compound	space group	method	largest component of the Pockels tensor [pm/V]	largest product of the cubed refractive index and the Pockels coefficient [pm/V]	largest n³r divided by the dielectric constant along the field [pm/V]
LaYCu<sub>2</sub>O<sub>2</sub>Te<sub>2</sub>	P4mm	DFT (r2SCAN)	1.48	36.4	2.13
MgGaAlTe<sub>4</sub>	I-4	r2SCAN and r2SCAN+rVV10	5.33	101	10.7